Calculated properties

Q: What does GGA-PBEsol give for U4Te3O4 (I4/mmm) (+4.5% uniaxial strain along [001], other dimensions held) (remark: doubtful)?
A: The calculated band gap is 0.00 eV.

Q: What does HSE give for InAlCu4S6 (Cm) (+2% uniaxial strain along [001], other dimensions held)?
A: The calculated band gap is 0.00 eV.

Q: What does HSE give for Ti7HfO16 (P1) (-2% uniaxial strain along [001])?
A: The calculated band gap is 3.90 eV.

Task: estimate the HSE03 result for Al7PAs6 (R3m).
Answer: calculated band gap 1.90 eV